* amorphous phase of In-Ga-Zn-O with 3:1:1 cation stoichiometry, O atom (bonded to 2 In and 1 Zn; 2.84 Å from the defect) at an O vacancy (charge +2; the missing O was bonded to 2 In and 2 Zn; nearest metals In at 2.0 Å, Zn at 2.3 Å, Zn at 2.3 Å, In at 3.0 Å and Zn at 3.4 Å): HSE06 on r2SCAN geometries (remark: such values missed their lab check; a learned potential made the glass; includes a lasting rearrangement of the glass) NQCC C_Q for ¹⁷O 4.34 MHz
* CoSi2 (No. 225), Ti on the Co site: r²SCAN Bader charge on Ti 1.13 e, atomic magnetic moment of titanium 0.0 μ_B, defect relaxation volume 10.3 Å^3, shortest Ti-Si interatomic distance 2.38 Å
* AlN(10-10), with one NH2 on each top Al and one H on each top N, etch step *Al + *NH2 + HF(g) → *Al-F + NH3(g) (HF turning NH2 into NH3), 0.93 nm² cell: r2SCAN+rVV10 (remark: not checked against measurements) energy of the separated products relative to the separated reactants -1.44 eV, reaction energy before product desorption (relative to isolated reactants) -1.85 eV, desorption energy of the gas-phase product 0.41 eV
* NTa (No. 187), unsupported nanowire of diameter 0.44 nm with its axis along [0001], made, 4 atoms per repeat, as Ta2N2, 300 K, current along the wire: RPBE on rescaled r2SCAN geometries (remark: not checked against measurements) conductance in the ballistic limit 1.60 G₀, ballistic conductance normalised to cross-sectional area 0.818 ×10¹⁵ S/m², ballistic conductance per unit area normalised by its bulk value 29.2, bulk-normalized conductivity (CRTA, same τ as bulk) 31.8, G↑/(G↑ + G↓) in the ballistic limit (↑ = majority spin) 69 %
* CH3O adsorbed on Al/Ni-terminated NiAl(110): r2SCAN+rVV10//rev-vdW-DF2 (remark: the same calculation in rev-vdW-DF2 missed its lab check) formation energy relative to CH4(g), H2O(g) and H2(g) 0.23 eV
* HCN + H channel of gas-phase HCNH dissociation, parent molecule: iminomethyl radical: PBE0-D3(BJ)//ωB97X-D3(BJ) (remark: not checked against measurements) bond dissociation energy (BDE) at 0 K 0.97 eV
* Rh_1 on Ru(10-10): transition-state theory on RPBE with PBEsol's prefactor (remark: the same calculation in r2SCAN+rVV10 missed its lab check on barriers; the slab's magnetism may be an artefact) per-path rate constant for hopping in the direction with the second-lowest barrier at 25 °C 1.2e-07 s⁻¹, per-path rate constant for hopping in the direction with the second-lowest barrier at 100 °C 0.00086 s⁻¹, per-path rate constant for hopping in the direction with the second-lowest barrier at 250 °C 22 s⁻¹, per-path rate constant for hopping in the direction with the second-lowest barrier at 400 °C 6000 s⁻¹
* appearance of F⁺ from gaseous ClO3F under electron impact (co-products: ClO3 + 2 e⁻): B2GP-PLYP-D3(BJ)//ωB97X-D3(BJ) (remark: not checked against measurements) 0 K thermochemical limit for the reaction 19.95 eV
* gas-phase electron-impact dissociative ionization e + YOCl → YO⁺ + Cl + 2e: ωB97M-V//ωB97X-D3(BJ) (remark: not checked against measurements) 0 K thermochemical limit for the reaction 10.78 eV
* F-terminated amorphous HfO2 (6.7 F nm⁻²), C atom (in C2H3O2; bonded to 2 O and C) of reacted acetic acid (split into C2H3O2 (on Hf) and H (on O)), coverage 0.84 per nm²: r2SCAN ΔSCF on r2SCAN+rVV10 geometries (remark: not checked against measurements; one small patch, and a learned potential made the glass; the surface is metastable, as it has a lower form; other products may be lower) C 1s BE shift due to initial-state effects (ref. C bound to 2 O and C in AcOH vapour) 1.30 eV
* Ge2IrY (No. 71), r2SCAN structure, axes a < b < c: PBEsol + Boltzmann transport with a constant mean free path (remark: not checked against measurements) orbital magnetoresistance with the field perpendicular to the current (three-axis average, field × mean free path = 100 T nm) 2.5 %, orbital magnetoresistance with the field perpendicular to the current (three-axis average, field × mean free path = 1000 T nm) 55 %, orbital Δρ/ρ (B ∥ I, three-axis average, Bℓ = 100 T nm) 1.1 %, orbital Δρ/ρ (B ∥ I, three-axis average, Bℓ = 1000 T nm) 21 %
* h-BN on monolayer MoS2, S atom (bonded to 3 Mo at 2.39 Å; 1.5 Å into the monolayer MoS2 from the interface) in a stack: HSE06 on HSE06+D3(BJ) geometries (remark: one small model of the interface) IAO-derived net atomic charge q(S) in the ground state -0.19 e